First-principles data

1. substitutional Nb on one Si site 5.3 Å below the Si-terminated ZrSi2(021) surface, c < a < b setting, Nb moves off the lattice site on relaxation: BEEF-vdW on rescaled rev-vdW-DF2 geometries (remark: the same calculation in rev-vdW-DF2 missed its lab check on pure metals) substitution energy of Nb for Si relative to bulk Nb and bulk Si 2.50 eV
2. Sn in place of one Ti atom 1.3 Å below the Si-terminated C49-TiSi2(021) surface, axes a < c < b, Sn relaxes off the site: RPBE on rescaled rev-vdW-DF2 geometries (remark: the same calculation in rev-vdW-DF2 missed its lab check on pure metals; the real surface would probably be partly covered by its own adatoms) substitution energy referenced to solid α-Sn and solid Ti 2.20 eV